Simulation summary

isolated W adatom on Ta(110) with 25% Pb in the top layer; r2SCAN+rVV10 (remark: this method missed its lab check on metal adatoms; the adatom is metastable, as it's lower once it enters or rearranges the surface; the added element's arrangement is assumed); Ead, free-atom reference (negative for exothermic adsorption) -5.451 eV
isolated W adatom on Mo(110) with 25% Ta in the top layer; GGA-PBEsol (remark: the same calculation in r2SCAN+rVV10 missed its lab check on metal adatoms; the added element's arrangement is assumed); Ead, free-atom reference (negative for exothermic adsorption) -7.349 eV